First-principles data

AlN (wurtzite), In content 4.17% and Lu content 4.17% of cation sites, zero stress, one Al44In2Lu2N48 SQS supercell, coherent switching path through the planar layered-hexagonal structure | PBEsol (remark: the same calculation in r2SCAN+rVV10 missed its lab check; real films switch at far lower fields) | intrinsic coercive field from the maximum slope of the switching path, forward 26.5 MV/cm | E_c,int from the path's maximum slope, backward direction 26.6 MV/cm
polar o-Hf0.5Zr0.5O2 with 3.12% of the cations replaced by Be and 1.56% of the O sites left vacant as compensation, biaxially strained (-2%) (001) film, single Zr16Hf15BeO63 SQS, coherent polarization reversal, O-crossing path through Pbcm (cation planes traversed) | PBEsol (remark: the same calculation in r2SCAN+rVV10 missed its lab check; real films switch at far lower fields) | intrinsic coercive field from the maximum slope of the switching path, forward 17.6 MV/cm | E_c,int from the path's maximum slope, backward direction 17.9 MV/cm